GaIn6As6Sb (P1), neutral arsenic vacancy (V_As) (site 3 of 6), 28-atom host supercell, chemical potentials taken from the elemental phases by r2SCAN meta-GGA → formation enthalpy 2.8 eV
CaNi3O4 (Pm-3n), neutral Ni vacancy, 32-atom cell, from the pure elements by DFT-LDA (remark: doubtful: it includes the strain energy of another functional's geometry) → formation enthalpy 2.0 eV
Zn3InFeO6 (R3m), neutral O vacancy (site 4 of 6), 33-atom cell, from the pure elements by HSE06 hybrid DFT (remark: not the ground state; doubtful: it includes the strain energy of another functional's geometry) → formation enthalpy 4.3 eV
intermetallic Ca4Ag3Bi8 (P-4m2), neutral silver vacancy (V_Ag) (site 3 of 3), 30-atom host supercell, chemical potentials taken from the elemental phases by BLYP (remark: doubtful: it includes the strain energy of another functional's geometry) → formation enthalpy -0.4 eV
intermetallic Au5Ag2 (P-1), neutral antisite gold on the silver sublattice (Au_Ag), 28-atom supercell, Ag-rich conditions by GGA-PBEsol → formation enthalpy 0.2 eV
hafnium titanium oxide (HfTi2O6) (Cm), neutral titanium vacancy (V_Ti) (site 2 of 2), 36-atom host supercell, chemical potentials taken from the elemental phases by GGA-PBEsol (remark: doubtful) → formation enthalpy 15.3 eV
Ti3CAsN (P-3m1), neutral antisite nitrogen on the arsenic sublattice (N_As), 48-atom host supercell, chemical potentials taken from the elemental phases by r2SCAN meta-GGA → formation enthalpy 0.3 eV
Li2SrSe2 (P-3m1), neutral Se vacancy, 30-atom cell, from the pure elements by r2SCAN meta-GGA → formation enthalpy 5.2 eV
ZnCd5S2Se4 (Cm), neutral sulfur vacancy (V_S) (site 1 of 2), 36-atom host supercell, chemical potentials taken from the elemental phases by HSE06 hybrid DFT (remark: doubtful: it includes the strain energy of another functional's geometry) → formation enthalpy 3.0 eV
intermetallic Mn2FeGa (P4/mmm), neutral gallium vacancy (V_Ga), 32-atom host supercell, chemical potentials taken from the elemental phases by GGA-PBEsol → formation enthalpy 3.1 eV
intermetallic Sc3Rh2PdGa3 (P31m), neutral antisite scandium on the gallium sublattice (Sc_Ga), 27-atom host supercell, chemical potentials taken from the elemental phases by optB88-vdW (remark: doubtful: it includes the strain energy of another functional's geometry) → formation enthalpy 0.3 eV
K3NaP2O6F2 (P-3m1), neutral Na-on-K antisite (20-fold site), 28-atom cell, from the pure elements by GGA-PBEsol → formation enthalpy 0.3 eV
intermetallic La2Cu3Al (P63/mmc), neutral antisite lanthanum on the aluminum sublattice (La_Al), 36-atom host supercell, chemical potentials taken from the elemental phases by r2SCAN meta-GGA → formation enthalpy 2.8 eV
La2Ag3CuSn4 (P-4m2), neutral Cu-on-Ag antisite (5-fold site), 30-atom cell, from the pure elements by r2SCAN meta-GGA → formation enthalpy -0.2 eV
hafnium cobalt phosphide (Hf2Co12P7) (P-6), neutral phosphorus vacancy (V_P) (site 1 of 3), 42-atom host supercell, chemical potentials taken from the elemental phases by GGA-PBEsol → formation enthalpy 3.3 eV
6H-zinc monosulfide, neutral zinc vacancy (V_Zn) (site 1 of 3), 36-atom supercell, Zn-rich conditions by SevenNet-l3i5 (machine-learned potential) → formation enthalpy 3.9 eV